Computed values

formula & space group & method & remark & magnetic moment [μ_B/atom] \\
\hline
B2 YIr & Pm-3m & HSE06+D3 & in its own antiferromagnetic order & 0.00 \\